InAlO3 (space group R32) was studied in DFT-r2SCAN, where its volume equals 10.5 Å³/atom.
Within DFT-PBEsol, InCuAuHf (space group F$\bar{4}$3m) is found to have a volume of 17.4 Å³/atom.